At the r²SCAN level, Al2ZnSc3 (P4/mmm) shows a Zn-site Vzz of 1.67 ×10²¹ V/m², a Zn-site field-gradient asymmetry parameter of 0.00, an absolute value of eQV_zz/h at the zinc nucleus of 4.93 MHz, a highest Zn NQR frequency of 1.48 MHz, an Al-site Vzz of -0.77 ×10²¹ V/m² and an Al-site field-gradient asymmetry parameter of 0.00. According to r²SCAN, Al2Ir2Y (I4/mmm) has an Y-site Vzz of 9.18 ×10²¹ V/m², an Y-site field-gradient asymmetry parameter of 0.00, an Al-site Vzz of -0.25 ×10²¹ V/m², an Al-site field-gradient asymmetry parameter of 0.00, an absolute value of eQV_zz/h at the aluminum nucleus of 0.877 MHz and a highest Al NQR frequency of 0.263 MHz. At the r²SCAN level, Sc4Ti2Si3C3 (C2/c) shows a Ti-site Vzz of 1.23 ×10²¹ V/m², a Ti-site field-gradient asymmetry parameter of 0.07, an absolute value of eQV_zz/h at the titanium nucleus of 7.33 MHz and a highest Ti NQR frequency of 1.57 MHz. According to r²SCAN, Ca3TaAs3O (Pnma) has a Ta-site Vzz of -11.9 ×10²¹ V/m², a Ta-site field-gradient asymmetry parameter of 0.88, an absolute value of eQV_zz/h at the tantalum nucleus of 910 MHz, a highest Ta NQR frequency of 179 MHz, an O-site Vzz of 0.136 ×10²¹ V/m² and an O-site field-gradient asymmetry parameter of 0.96. At the r²SCAN level, SnPt2Ca8 (C2/m) shows a Sn-site Vzz of 9.01 ×10²¹ V/m² and a Sn-site field-gradient asymmetry parameter of 0.46. According to r²SCAN, SnCr4Se8 (R-3m) has a Sn-site Vzz of -2.98 ×10²¹ V/m² and a Sn-site field-gradient asymmetry parameter of 0.00. According to r2SCAN+rVV10, C40H32N2O2 (C2) has an O-site Vzz of 14.5 ×10²¹ V/m², an O-site field-gradient asymmetry parameter of 0.60, an absolute value of eQV_zz/h at the oxygen nucleus of 8.96 MHz, a highest O NQR frequency of 2.53 MHz, a N-site Vzz of -7.68 ×10²¹ V/m² and a N-site field-gradient asymmetry parameter of 0.06. According to r2SCAN+U, AcCr3B4O12 (R32) has a Cr-site Vzz of 1.40 ×10²¹ V/m², a Cr-site field-gradient asymmetry parameter of 0.23, an absolute value of eQV_zz/h at the chromium nucleus of 5.09 MHz, a highest Cr NQR frequency of 2.57 MHz, an Ac-site Vzz of -14.7 ×10²¹ V/m² and an Ac-site field-gradient asymmetry parameter of 0.00. According to r²SCAN, AlRu5Mg2B2 (P4/mbm) has a Mg-site Vzz of -0.45 ×10²¹ V/m², a Mg-site field-gradient asymmetry parameter of 0.27, an absolute value of eQV_zz/h at the magnesium nucleus of 2.14 MHz, a highest Mg NQR frequency of 0.634 MHz, an Al-site Vzz of 0.25 ×10²¹ V/m² and an Al-site field-gradient asymmetry parameter of 0.00. At the r²SCAN level, AgAuZn4 (C2/m) shows an Ag-site Vzz of -5.19 ×10²¹ V/m² and an Ag-site field-gradient asymmetry parameter of 0.55. At the r2SCAN+U+rVV10 level, VCrRbI6 (P312) shows a Rb-site Vzz of -2.83 ×10²¹ V/m², a Rb-site field-gradient asymmetry parameter of 0.00, an absolute value of eQV_zz/h at the rubidium nucleus of 9.15 MHz, a highest Rb NQR frequency of 4.58 MHz, a Cr-site Vzz of 0.23 ×10²¹ V/m² and a Cr-site field-gradient asymmetry parameter of 0.00. According to r²SCAN, Ag3Ca3SiP2 (P-62m) has a Si-site Vzz of 3.97 ×10²¹ V/m², a Si-site field-gradient asymmetry parameter of 0.00, a P-site Vzz of -6.09 ×10²¹ V/m² and a P-site field-gradient asymmetry parameter of 0.00. According to r2SCAN+rVV10, MgSe2 (P63/mmc) has a Mg-site Vzz of 0.48 ×10²¹ V/m², a Mg-site field-gradient asymmetry parameter of 0.00, an absolute value of eQV_zz/h at the magnesium nucleus of 2.30 MHz, a highest Mg NQR frequency of 0.690 MHz, a Se-site Vzz of 55.0 ×10²¹ V/m² and a Se-site field-gradient asymmetry parameter of 0.00. According to r²SCAN, YbCaNBr (R3m) has a Ca-site Vzz of 1.11 ×10²¹ V/m², a Ca-site field-gradient asymmetry parameter of 0.00, an absolute value of eQV_zz/h at the calcium nucleus of 1.09 MHz, a highest Ca NQR frequency of 0.234 MHz, a N-site Vzz of 0.89 ×10²¹ V/m² and a N-site field-gradient asymmetry parameter of 0.00. At the r²SCAN level, In2CuIr (Amm2) shows a Cu-site Vzz of 5.12 ×10²¹ V/m², a Cu-site field-gradient asymmetry parameter of 0.97, an absolute value of eQV_zz/h at the copper nucleus of 27.2 MHz and a highest Cu NQR frequency of 15.6 MHz. According to r2SCAN+rVV10, Nb4RbBr11 (Pmma) has a Rb-site Vzz of 0.60 ×10²¹ V/m², a Rb-site field-gradient asymmetry parameter of 0.81, an absolute value of eQV_zz/h at the rubidium nucleus of 1.94 MHz and a highest Rb NQR frequency of 1.07 MHz.